First-principles data

Q: What does MVS give for HfZrSeO5 (space group #6) (uniaxial strain ε = -1% along [010]) (remark: doubtful: the differences between the cells may be largely numerical noise or rounding)?
A: The electron effective mass is 0.58 m_e.

Task: estimate the mBJ result for Nb2SbO7F (space group #65) (ε_biax = +3% in the (001) plane, all other strains zero).
Answer: electron effective mass 0.34 m_e

Q: What does r2SCAN meta-GGA give for TlZn2I5 (space group #5)?
A: The electron effective mass is 0.77 m_e.

Task: estimate the HSE06 hybrid DFT result for SrPtF6 (space group Fm-3m) (+1.5% biaxial strain in the (001) plane) (remark: doubtful).
Answer: electron effective mass 1.59 m_e